{"compound": "CuNiPdY3Si3", "space_group": "P-6, #174", "method": "SevenNet-0 (machine-learned potential)", "formation energy [eV per atom]": -0.7}
{"compound": "MnBSn", "space_group": "P2_1/m, #11", "method": "r2SCAN", "remark": "doubtful: the cells may be in different spin or electronic states, so their differences needn't come from the stated change", "formation energy [eV per atom]": 0.4}
{"compound": "lanthanum vanadium silicide (La2V2Si3)", "space_group": "C2/m, #12", "method": "r2SCAN", "formation energy [eV per atom]": -0.3}
{"compound": "Sn3HfS6Te2", "space_group": "P3m1, #156", "method": "HSE06+D3(BJ)", "remark": "doubtful: it includes the strain energy of another functional's geometry", "formation energy [eV per atom]": -0.7}
{"compound": "intermetallic RuPtCuAl3", "space_group": "Cmmm, #65", "method": "PBEsol", "formation energy [eV per atom]": -0.7}
{"compound": "intermetallic CaLaScCu6", "space_group": "P6/mmm, #191", "method": "PET-OMat-S (machine-learned potential)", "formation energy [eV per atom]": -0.1}
{"compound": "intermetallic ZrMnPt2", "space_group": "P4/mmm, #123", "method": "PET-OMat-S (machine-learned potential)", "formation energy [eV per atom]": -0.8}
{"compound": "intermetallic Cu3InSn3Bi", "space_group": "Pmm2, #25", "method": "PBEsol", "formation energy [eV per atom]": 0.1}